aqueous [VOF2(H2O)3]⁺, distorted octahedral, singlet | B3LYP-D4/C-PCM with no outer waters | interatomic distance between bonded vanadium and fluorine atoms 1.757 Å | V–O<sub>oxo</sub> distance 1.557 Å | shortest V–OH2 bond length 2.065 Å | length of the longest vanadium–water bond 2.247 Å